DFT results

Task: estimate the rVV10 result for C8H32B6CrO2 (No. 14) (P = 1.5 GPa) (remark: not the ground state; doubtful: a reported test of magnetic order or of stability may not show what is said of it).
Answer: highest spin magnetic moment among all atomic sites 2.995 Bohr magnetons

Task: estimate the MACE-MPA-0 (machine-learned potential) result for Cu2PbS2Te (No. 44) (remark: doubtful: it relaxed to a cell whose proportions differ from the given one's by over 8%).
Answer: formation enthalpy -0.19 eV atom⁻¹

Q: What does DSH give for ZnSiPSb (No. 9) (with the lattice vectors of ZnSiPAs)?
A: The calculated minimum direct energy gap is 1.022 eV.

Task: estimate the r²SCAN result for Pt5Ni2Si2Ge2 (No. 156).
Answer: DOS near E_F (about ±0.4 eV) 0.354 states/eV per atom

Task: estimate the PET-OMAD-S (machine-learned potential) result for Hf2Si3Ge (No. 38) (remark: without LO-TO splitting).
Answer: highest Γ-point phonon frequency 374 1/cm

Task: estimate the MACE-MPA-0 (machine-learned potential) result for VWFe (P4/nmm) (remark: without LO-TO splitting).
Answer: highest Γ-point phonon frequency 256 1/cm

Task: estimate the MACE-MPA-0 (machine-learned potential) result for Fe5Al4Ge (P4/mmm).
Answer: second-order elastic constant C44 133.3 GPa, Voigt-Reuss-Hill Poisson ratio ν_VRH 0.239, polycrystalline P-wave velocity 6.479 km s⁻¹, polycrystalline transverse sound velocity 3.795 km s⁻¹ and Debye temperature from elastic constants 552.4 K

Task: estimate the r²SCAN result for Ca2Rh (No. 139).
Answer: formation enthalpy -0.31 eV atom⁻¹

Q: What does r²SCAN give for La6AgAuO12 (No. 12) (under biaxial strain of -4.5% in the (001) plane)?
A: The cell volume per atom is 14.9 Å³ per atom.

Q: What does GGA-PBEsol give for VPd3 (No. 221) (under biaxial strain of +1% in the (001) plane)?
A: The net magnetization is 0.31 μB per atom.

Task: estimate the EAM (force field) result for TiTaCo (No. 69) (under biaxial strain of +4.5% in the (010) plane).
Answer: cell volume per atom 16.3 Å³ per atom

Q: What does LDA give for Sc2Ge2O7 (C2/c) (remark: doubtful)?
A: The hole effective mass (harmonic mean over directions) is 3.197 m0.